First-principles data

r2SCAN meta-GGA predicts that the (100) surface of NiTa2O6 (space group P42/mnm) (9.5 Å film) has a surface energy of 1.3 J/m². HISS predicts that a monoclinic Ca₂Pd₂Au₃(001) slab (space group C2/m) (19.2 Å slab) (remark: doubtful: it includes the strain energy of another functional's geometry) has a surface energy of 1.0 J/m². MACE-MPA-0 (machine-learned potential) predicts that VCr2Pt8 (space group Immm) has a bulk modulus of 184 GPa. rVV10 gives a freestanding sheet of monoclinic BiTe₂ (space group C2/m) (2-layer slab) (remark: doubtful) an ionization potential of 4.7 eV. DFT-LDA gives Li_V in cubic Mg₂VO₄ (space group Fd-3m) (substituted fraction x = 1/4) a density of states within about 0.4 eV of the Fermi level of 0.139 states/eV per atom, a net spin moment of the cell of 0.001 μB and a largest spin moment on one atom of 0.000 μB. DFT (PBEsol) gives a monoclinic HfZr₂MoC₄(010) slab (space group C2/m) (6.4 Å slab) a work function of 3.7 eV. r²SCAN+SOC gives a tetragonal MgY₂Ag(110) slab (space group P4/mmm) (7.8 Å slab) a density of states within about 0.2 eV of the Fermi level of 1.179 states/eV per atom. r²SCAN+SOC gives a tetragonal Ti₃TaIn₂(110) slab (space group P4/mmm) (7.0 Å slab) a work function of 4.4 eV. r2SCAN meta-GGA gives a tetragonal SrPt₄Ga₂(001) slab (space group P4₂/mnm) (8.0 Å slab) a work function of 4.2 eV. DFT (PBEsol) predicts that NaPdTl2F6 (space group I4/mmm) has a formation energy of -1.8 eV per atom. r2SCAN meta-GGA gives monoclinic IrPtCo₆Si₄ (space group Pm) (remark: doubtful: it includes the strain energy of another functional's geometry) an energy of mixing from IrCo3Si2 and PtCo3Si2 in the Pmc21 structure of 1.485 meV/atom. DFT (PBEsol) predicts that a tetragonal HfCo₂Al₅(100) slab (space group I4/mmm) (9.8 Å slab) has a surface energy of 2.2 J/m². DFT (PBEsol) predicts that La_Ca in orthorhombic CaMg₂Ti₂O₇ (space group Imm2) (substituted fraction x = 1/4) (remark: doubtful: the moment doesn't fit the electron count, so bands are partly filled on this k-mesh) has a net spin moment of the cell of 0.841 μB and a largest spin moment on one atom of 0.078 μB. rVV10 predicts that neutral Vac_Pt (next to 6 Se) in trigonal ordered SnPtS₁.₅Se₂.₅ (space group P3m1) (relative to the pure elements, supercell of 48 atoms) has a formation energy of 3.2 eV. BLYP predicts that a neutral Au interstitial in Mg3Au12In (space group P4/mmm) (32-atom cell, from the pure elements) (remark: doubtful: it includes the strain energy of another functional's geometry) has a formation energy of 5.1 eV. r²SCAN+D4 predicts that Sb_S in tetragonal Cd₂HgSTe₂ (space group I-4m2) (substituted fraction x = 1/5) has a net spin moment of the cell of 0.978 μB and a largest spin moment on one atom of 0.284 μB.